c-In2O3, Mo substituting for In, charge +1, spin 1, on the In site with 6 O at a mean 2.19 Å, about C2 symmetry, nucleus: In with 6 O at 2.12 to 2.30 Å, 3.39 Å from the atom with the most spin, mean of 2 alike / DD-PBE0 on HSE06 geometries (remark: the isotropic part lacks core polarization) / isotropic ¹¹⁵In hyperfine coupling a 76.8 MHz / axial ¹¹⁵In hyperfine coupling b (A∥ = a + 2b) 1.31 MHz